Simulation summary

Q: What does PBEsol give for CaLaCdCu [F-43m]?
A: The volume is 25.2 Å3/atom.

Task: estimate the HSE06 result for Mg1 S1 Se1 Zn1 [R3m, #160] (-1.6% biaxial strain parallel to (10-10)).
Answer: theoretical energy band gap 3.06 eV

Task: estimate the PET-OMat-S (machine-learned potential) result for Ga3 Ir2 Pd1 [P4/mmm, #123].
Answer: modulus of rigidity (Hill average) 53.58 GPa, VRH Young's modulus 146.0 GPa, elastic modulus C11 289.0 GPa, elastic modulus C12 102.3 GPa, elastic modulus C13 152.3 GPa and elastic modulus C33 204.4 GPa

Q: What does LDA give for ZrMo2S8 [P-3m1]?
A: The ΔEf is -0.57 eV atom⁻¹.